compound	system	method	remark	nuclear quadrupole interaction constant C_Q(¹¹⁵In) [MHz]
a-InGaZnO4 (low density, 5.24 g/cc)	In atom (bonded to 5 O at 2.06 to 2.29 Å), no defects, quench #3	LAK on r²SCAN geometries	such values missed their lab check, which had only other elements; a learned potential made the glass	-273